PBEsol gives rhombohedral TlLaSTe in R3m an elastic constant C13 of 24.55 GPa, an elastic constant C33 of 43.19 GPa, an elastic constant C44 of 21.45 GPa, a VRH Poisson's ratio of 0.280, a longitudinal sound velocity v_l (polycrystalline) of 2.982 km s⁻¹ and a transverse sound velocity v_t of the polycrystalline aggregate of 1.647 km s⁻¹.